DFT results

## Al2 Bi1 La1 O6 (No. 36)
a fit to the RPA's screening (on r²SCAN's bands) results
screening wavenumber: 1.44 Å⁻¹

## Zr5O4N4 (F-43m)
DFT-r2SCAN results
mass per unit volume: 5.01 g/cm^3
E_compound − E_competing phases: 172 meV atom⁻¹
crystal binding energy relative to isolated atoms: 7.06 eV atom⁻¹

## VPO2F6 (P1)
r²SCAN+rVV10 results
total magnetic moment per atom: 0.00 μ_B/atom

## Hf2 O5 Sn1 (No. 15)
DFT-HSE06 results
formation energy per atom: -3.01 eV atom⁻¹

## Sr2IrZn (R3m)
r²SCAN+rVV10 results
mass per unit volume: 5.62 g/cm^3
E_compound − E_competing phases: -20 meV atom⁻¹
crystal binding energy relative to isolated atoms: 3.60 eV atom⁻¹
density of states at the Fermi level: 0.83 per eV per atom

## Be5 O4 Te1 (No. 113)
DFT-r2SCAN results
mean atomic volume: 10.5 Å³/atom

## Si2 Y3 (No. 148), (0001) slab
DFT-r2SCAN results
surface formation energy: 1.00 J/m^2

## Bi1 Ge1 La1 O6 (No. 149), neutral V_O
r²SCAN+rVV10 results
total magnetic moment change ΔM upon vacancy formation: 0.00 μB

## B2 N8 Zn9 (No. 198)
DFT-r2SCAN results
bulk modulus K: 124 GPa

## Hf2N (Pnnm), (111) surface
DFT-r2SCAN results
vacuum work function: 4.01 eV

## Ba5 F36 Ge1 K6 Li5 Tl1 Zn6 (No. 8)
DFT-r2SCAN results
mean atomic volume: 13.5 Å³/atom

## Se2 Te1 (No. 5)
DFT-HSE06 results
theoretical lowest direct bandgap: 1.25 eV
theoretical band gap including spin-orbit coupling: 1.08 eV

## TaFe2Be3 (P6/mmm)
DFT-PBEsol results
theoretical bandgap: 0.00 eV

## In2GeTeSe (P3m1), (01-14) surface
r²SCAN+rVV10 results
remark: may be polar
surface formation energy: 0.61 J/m^2

## Pd7 Sc1 (No. 65)
DFT-r2SCAN results
mass per unit volume: 10.72 g/cm^3
E_compound − E_competing phases: 1 meV atom⁻¹
crystal binding energy relative to isolated atoms: 4.55 eV atom⁻¹
density of states at the Fermi level: 0.98 per eV per atom

## Ga1 Ge2 Ru3 (No. 164), (11-20) slab
the study of adsorption in the RPA (on RPBE's orbitals and structures) results
E_top − E_other for CO (RPA, most favorable other site): -0.51 eV